Calculated properties

ZnTe in #216, complex formed by phosphorus at the tellurium position and a tellurium vacancy defect, defect charge +1, Cs point symmetry; HSE06 at r²SCAN's lattice; mean P–Zn distance over 4 neighbors of the defect P atom in a 64-site cell with one k-point: 2.319 Å